Formula	Space group	Case	experimental value	Functional	Remark	Electron effective mass [electron masses]
rhombohedral CuVF6	R-3	-	-	DFT (LDA)	doubtful	1.39
PbCu2SiTe4	I222	-	-	TASK	-	0.28
monoclinic C8H10P2	P2_1/c	at p = 1 GPa	-	rVV10	-	1.57
RbCdCl2Br	P4/mmm	+2% uniaxial strain along [001], other dimensions held	-	DFT-PBEsol	-	0.21
monoclinic TeOI2	P2_1/c	at p = 1 GPa	-	rev-vdW-DF2	-	0.89
cubic AgBGe4N4	P-43m	-	-	PBEsol+D3(BJ)	-	0.53
monoclinic C2H6O6	P2_1/c	-	-	r2SCAN+D3(BJ)-ATM	-	3.67
CaCdOS	P63mc	+1.5% uniaxial strain along [0001], other dimensions held	-	DFT (r2SCAN)	-	0.29
ScGa2AlN4	Pm	+6.75% shear strain between [100] and [010]	-	GLLB-SC	-	0.29
chalcostibite CuSbS2	Pnma	-3.6% uniaxial strain along [010], other dimensions held	-	DFT-PBEsol	-	0.89
R-niobium pentoxide	-	+2.4% uniaxial strain parallel to [001]	Nb2O5 (α): electron mass = 4 m_e (oxygen-deficient, n-type, Seebeck effect)	DFT (r2SCAN)	-	0.78
monoclinic C7H10O5	P2_1	at p = 6 GPa	-	rVV10	-	4.66
triclinic LaNa2BiS4	P-1	-3% uniaxial strain parallel to [001]	-	DFT-PBEsol	-	0.89
trigonal InGa7Se7S	P3m1	at p = 1.5 GPa	-	PBEsol+D3	-	0.11
triclinic C6H16O4P2	P-1	at p = 2 GPa	-	r2SCAN+D3(BJ)	-	0.98
trigonal Ga2AlPAs2	P3m1	-	-	DFT-PBEsol	-	0.10
orthorhombic CdSnO2	Pmm2	at p = 4 GPa	-	SCAN+rVV10	-	0.30
tetragonal gallium(III) sulfide (Ga2S3)	I4_1md	+2% strain along the [001] axis, no transverse cell relaxation	-	mTASK	doubtful	0.65
ScAlO3	R-3c	-	-	DFT (r2SCAN)	-	2.26
monoclinic InAlTeSe2	Cm	keeping the InAlTeS2 lattice	-	r2SCAN+D3(BJ)	-	0.46
monoclinic Mg3LuSc2N3O3	C2/m	-	-	r2SCAN+D3(BJ)	-	0.25
monoclinic Rb2InGaAs2O	Cm	at p = 4 GPa	-	DFT (r2SCAN)	-	0.30
SnPt2Se6	C2/m	+0.5% uniaxial strain along [010]	-	r2SCAN+D3(BJ)	-	0.42
trigonal Sr2CdZnO2Se2	P3m1	-	-	BLYP	-	0.19